DFT results

Within RPBE//rev-vdW-DF2, Si3H8(a) → SiH3SiHSiH3(a) + H(a) on Si-terminated NbSi2(10-12) predosed to a coverage of 16.9 Nb atoms/nm² (1.53 nm² cell) (remark: the surface itself rearranges; the layer rearranges into a lower form than its reference; the layer is metastable; only an estimate, as no saddle converged; a reactant or product has no intact minimum) is found to have a TS energy vs. gas-phase reactant of -1.47 eV and a transition-state energy relative to that on the clean surface, both referenced to the gas phase of -1.51 eV.
Potassium diffusion by exchange with a vacancy in NiSi in Pnma (on Si's site, paired with a vacancy of Si, axes b < a < c) was studied in PBEsol on r2SCAN geometries (remark: the same calculation in r2SCAN missed its lab check; an upper bound), where its activation energy of diffusion at a fixed vacancy concentration equals 0.27 eV.
the aqueous cleavage of the W-O bond of WO2(OH)-OWO2OH (a cluster model of WO3) by NH2OH (by its O) (3 further explicit waters, etchant at 1 mol/L, a path on which the metal first binds the new group) was studied in PBE0-D3(BJ)/SMD//B3LYP-D4 (remark: this method missed its lab check; the metal has fewer neighbors than in many solids, so may react far more easily than its film; the metal may hold too few waters; ωB97M-V's barriers on metals are below measured ones; forms with a further bridge, which can be much lower, were left out), where its Gibbs free energy barrier at 25 °C (largest rise from the reactants or any preceding minimum) equals 39.5 kJ/mol and its base-10 logarithm of the per-bond Eyring rate in s⁻¹ at 25 °C and an etchant concentration of 1 mol L⁻¹ equals 5.9.
Within RPBE//rev-vdW-DF2, the reaction H2* → 2 H* on Si-terminated NiSi2(111) precovered with 7.8 H per nm² (1.15 nm² cell) (remark: not checked against measurements) is found to have a ΔE of reaction with adsorbates at infinite separation of 0.39 eV.
interstitial H in amorphous In-Ga-Zn oxide (In:Ga:Zn = 1:3:2) (mean over 3 sites with 1 In + 1 Ga + 1 Zn around the hydroxyl's O) was studied in HSE06 (remark: a learned potential made the glass; not checked against measurements), where its smallest single-jump barrier for the proton to move to another O, charge +1 equals 0.58 eV.
Within r2SCAN+rVV10//rev-vdW-DF2, the dissociation of adsorbed CH3OH to adsorbed CH3 and OH on the Mo(110) surface with N(CH3)2 preadsorbed at a coverage of 4.5 nm⁻² (1.12 nm² cell) (remark: the same calculation in rev-vdW-DF2 missed its lab check on clean surfaces' barriers; the layer rearranges into a higher form than its reference, and a lower one may exist; only an estimate, as no saddle converged) is found to have an activation barrier relative to the adsorbed reactant of 0.71 eV, an activation energy of the reverse reaction from the separately adsorbed products of 2.63 eV and a TS energy vs. gas-phase reactant of 0.34 eV.
Ga-site Ge in the core of the 90° Ga-core Shockley partial in GaAs in F-43m (Burgers vector 1/6⟨112⟩, line along ⟨110⟩, glide plane (111), core structure: glide set, with the double-period reconstruction, one defect per 16.0 Å of line) was studied in r2SCAN, where its dNN(Ge), bulk, q = +1 equals 2.46 Å and its net charge on the germanium atom from Löwdin population analysis, for the bulk defect with total charge +1 equals 0.25 e.
The (Lu(Hf) + Zr(Hf)) complex in monoclinic HfO2 (charge +1, spin 1, about C1 symmetry, nucleus: O with 3 Hf at 2.04 to 2.17 Å, 2.61 Å from the atom with the most spin) was studied in PBEsol on HSE06 geometries, where its isotropic part of the ¹⁷O hyperfine tensor equals -4.65 MHz, its anisotropic ¹⁷O hyperfine coupling constant b (A∥ = a + 2b) equals -10.5 MHz, its ¹⁷O quadrupole coupling constant equals -2.04 MHz and its Voronoi spin population of the atom equals 0.136 electrons.
Within LAK ΔSCF on r2SCAN geometries, a Zn atom (neighbours O at 1.91, 1.93, 1.95 and 2.05 Å; nearest metal Ga at 3.00 Å; 3.68 Å from the defect) at interstitial H (charge +1; as a hydroxyl; nearest metals Zn at 2.4 Å, Ga at 2.5 Å, In at 2.7 Å, In at 2.7 Å and In at 3.0 Å) in amorphous In-Ga-Zn-O (In:Ga:Zn = 5:1:6) (remark: not checked against measurements; a learned potential made the glass; includes a lasting rearrangement of the glass; without the cell's charged background, about 0.2 eV higher per unit of positive charge) is found to have a Zn 2p XPS binding energy shift vs. the mean over Zn atoms in the defect-free film of -0.33 eV.
intergranular diffusion of Au along the Σ5 (210)[001] symmetrical tilt boundary in fcc Rh was studied in r2SCAN (remark: this method missed its lab check), where its segregation energy relative to the most stable site in bulk Rh (negative = favourable) equals -0.78 eV.
An O atom (bonded to 2 In and 1 Ga; 3.49 Å from the defect) at an O vacancy (charge +2; the missing O was bonded to 1 In and 2 Ga; nearest metals In at 1.8 Å, Ga at 2.2 Å, Ga at 2.5 Å, In at 3.2 Å and Ga at 3.5 Å) in amorphous In-Ga-Zn-O (In:Ga:Zn = 1:4:1) was studied in LAK on r2SCAN geometries (remark: such values missed their lab check; a learned potential made the glass; includes a lasting rearrangement of the glass), where its nuclear quadrupole coupling constant C_Q of ¹⁷O equals 4.81 MHz.
Within r2SCAN, an O atom (bonded to 1 In and 2 Ga; 3.56 Å from the defect) at interstitial H (charge +1; as a hydroxyl; nearest metals Ga at 2.5 Å, Ga at 2.5 Å, Zn at 2.6 Å, In at 2.7 Å and In at 2.7 Å) in amorphous In-Ga-Zn-O (In:Ga:Zn = 2:1:2) (remark: such values missed their lab check; a learned potential made the glass; includes a lasting rearrangement of the glass) is found to have a nuclear quadrupole coupling constant C_Q of ¹⁷O of 5.52 MHz and a ηQ of 0.10.
A surface Ti atom (bonded to 5 O, and to S of the adsorbate; 0.8 Å below the adsorbate-free surface's top heavy atom) beside intact adsorbed MeSH on clean anatase-TiO2(101) slab (coverage 0.86 per nm²) was studied in r2SCAN ΔSCF on r2SCAN+rVV10 geometries (remark: its lab check passed, but had no case like this; its calibration, in a metal, may not carry over; less sure for a transition metal in a compound), where its Ti 2p3/2 binding energy (referenced to the vacuum level of the adsorbate-free surface, calibrated to one measured line) equals 463.28 eV.
Within PBE0-D3(BJ) on r2SCAN+rVV10 geometries, the reaction Zr-O + H2S → Zr-SH + H-O of one molecule with one Zr-O bond in non-crystalline ZrO2 (at one 1.96 Å bond picked for a low product, with the attacked Zr bonded to 6 O, and the leaving O to 2 Zr at an angle of 146° to the bond) (remark: a learned potential made the glass) is found to have a calculated band gap at Γ of the host cell before the molecule is added of 6.01 eV, a calculated Eg(Γ) of the cell in the reactant complex of 5.44 eV, a calculated transition-state band gap at Γ of 5.39 eV and a calculated supercell band gap at Γ in the product state of 5.11 eV.
Within B3LYP-D4/C-PCM, the first transition state in the aqueous cleavage of the Ga-O bond of Ga(OH)2(H2O)-OGa(OH)2(H2O) (a cluster model of Ga2O3) by HF2⁻ with NH4⁺ (3 further explicit waters, etchant at 1 mol/L, its parts already together, a path on which the metal first binds the new group; at this point: Ga-F forms) is found to have an imaginary frequency magnitude of 75 cm-1.
Within HSE06, the (N(O) + Si(Hf)) complex in HfSiO4 in I41/amd (charge 0, spin 1/2, about Cs symmetry, nucleus: O with 1 Si at 1.59 Å and 1 Hf at 1.99 Å, 2.83 Å from the atom with the most spin, mean of 2 alike) is found to have a smallest-magnitude principal value of the ¹⁷O hyperfine tensor of -0.36 MHz, a ¹⁷O A-tensor eigenvalue of intermediate magnitude of -0.38 MHz, an oxygen-17 hyperfine interaction tensor eigenvalue farthest from zero of -5.04 MHz and a core contribution to the ¹⁷O Fermi contact term of 0.95 MHz.
A Zn atom (bonded to 5 O at 1.97 to 2.16 Å) in amorphous In-Ga-Zn-O (In:Ga:Zn = 3:2:1) (defect-free, quenched sample 6) was studied in r2SCAN with semicore states (remark: such values missed their lab check; a learned potential made the glass; the sign means little, as η is near 1), where its ⁶⁷Zn NMR quadrupolar coupling parameter C_Q equals 18.1 MHz.
Within r2SCAN+rVV10, the reaction Ta-N + H2 → Ta-H + H-N of one molecule with one Ta-N bond in amorphous Ta3N5 (at one 2.01 Å bond picked as typical, with the attacked Ta bonded to 6 N, and the leaving N to 4 Ta at angles of 87°, 94° and 152° to the bond, with the molecule beside it, before it reacts) (remark: a learned potential made the glass) is found to have a Ta–N distance (attacked atom to leaving atom) of 2.00 Å, a Ta(attacked)–H(attacking, from the molecule) distance of 3.58 Å, a d(H_attacking–H_transferred) of 0.75 Å and a r(leaving N···transferred H) of 3.33 Å.
A Cl(O) center in cubic Y2O3 in Ia-3 (charge 0, spin 1/2, about C1 symmetry, nucleus: Y with 6 O at 2.27 to 2.34 Å, 3.62 Å from the atom with the most spin) was studied in DD-PBE0 on HSE06 geometries, where its Voronoi spin population of the atom equals 0.107 electrons.
Within r2SCAN, decohesion between adjacent (111) planes in BeTe in F-43m (cut between atomic planes 2.45 Å apart, with Be outermost on one side and Te on the other) is found to have a largest local moment μ_max for a cleavage gap opened by 2.6 Å without relaxation of 0.09 μ_B and a largest local moment μ_max for a cleavage gap opened by 3.6 Å without relaxation of 0.12 μ_B.
Within r2SCAN, an O atom (neighbours Zn at 1.97 Å (which has 4 O), Zn at 2.01 Å (4 O), Zn at 2.02 Å (3 O), Zn at 2.06 Å (5 O); 2.65 Å from the defect) at an O vacancy holding one H (charge -1; as H on metal; the missing O was bonded to 1 In and 3 Zn; nearest metals Zn at 1.8 Å, Zn at 2.0 Å, Zn at 2.2 Å, In at 2.7 Å and Zn at 3.0 Å) in amorphous indium zinc oxide with an atomic In:Zn ratio of 1:5 (remark: such values missed their lab check; a learned potential made the glass; it may ionize in a larger cell; metals trap two of the electrons, and in HSE06 such forms are almost never as stable as charge +1; includes a lasting rearrangement of the glass) is found to have a nuclear quadrupole coupling constant C_Q of ¹⁷O of -2.11 MHz and a ηQ of 0.84.
Zinc diffusion by exchange with a vacancy in WC in P-6m2 (on C's site, paired with a vacancy of C, rich limits set by the pure elements or spontaneous vacancies, ignoring other compounds) was studied in optB86b-vdW on r2SCAN geometries (remark: the same calculation in r2SCAN missed its lab check; diffusion in real samples may be far faster), where its Ea for diffusion, equilibrium cv, W-rich equals 4.56 eV and its Ea for diffusion, equilibrium cv, C-rich equals 5.05 eV.
The model's only O atom bonded to two Al and two Zn in the amorphous Al2O3 in a stack of amorphous Al2O3 on an amorphous In3GaZn2O8 substrate was studied in PBEsol on HSE06 geometries (remark: atoms' shifts narrowly missed their lab check; one small model of the interface), where its initial-state XPS shift of the O 1s line relative to its mean position within the amorphous Al2O3 equals 0.74 eV.
Within HSE06, C on N's site next to S on N's site in BN in F-43m (charge +1, spin 1/2, about Cs symmetry, nucleus: B with 3 N at 1.54 to 1.55 Å and 1 C at 1.70 Å, 1.7 Å from the atom with the most spin) (remark: in a test radical the isotropic part was over 25% off the all-electron value) is found to have a principal ¹¹B hyperfine coupling constant of smallest magnitude of 9.15 MHz, an intermediate-magnitude principal value of the ¹¹B hyperfine tensor of 9.20 MHz, a largest-magnitude principal value of A(¹¹B) of 52.6 MHz and a core polarisation term of the ¹¹B isotropic HFCC of -14.7 MHz.